Simulation summary

vdW-DF3-opt2 run on orthorhombic AsCuIn2Te2 (F222) finished: volume = 30.0 Å³ per atom